When cubic Mg4SiGeO8 [F-43m, #216] is calculated with revTPSS, the formation energy is -2.62 eV per atom.

When GdScGe [I4/mmm] is calculated with PBEsol, the formation energy is -0.79 eV per atom.